gas-phase reaction TaF5 + H2O → TaF4(OH) + HF | r2SCAN-D4//PBE0-D3(BJ) (remark: not checked against measurements; the saddle lies below the separated products; the barrier from the reactants' complex may be much higher) | activation enthalpy at 298 K (one step, from separated reactants): -5.0 kJ/mol
gas-phase reaction Sn(OiPr)4 + H2O → Sn(OH)(OiPr)3 + iPrOH | ωB97M-V//PBE0-D3(BJ) (remark: not checked against measurements; the saddle lies below the separated products; the reactants first form a complex; the barrier from the reactants' complex may be much higher) | activation enthalpy at 298 K (one step, from separated reactants): -6.2 kJ/mol | Gibbs energy of activation at 298 K and 1 bar (one step, from separated reactants): 36 kJ/mol | Gibbs energy of activation at 500 K and 1 bar (one step, from separated reactants): 66 kJ/mol | Gibbs energy of activation at 700 K and 1 bar (one step, from separated reactants): 95 kJ/mol